Computed values

* Mn2Ga2AlIn [Cm]: PET-OMat-S (machine-learned potential) volume per atom 17.3 Å^3/atom
* Ba2ScBiO6 [Fm-3m]: DFT-PBEsol volume per atom 14.6 Å^3/atom
* AgBaAsS<sub>4</sub> [I-4]: DFT-PBEsol (remark: doubtful: it relaxed to a cell whose proportions differ from the given one's by over 8%) volume per atom 28.9 Å^3/atom
* Mg<sub>2</sub>C<sub>3</sub> (magnesium sesquicarbide) [C2/m]: DFT-HSE06 volume per atom 10.8 Å^3/atom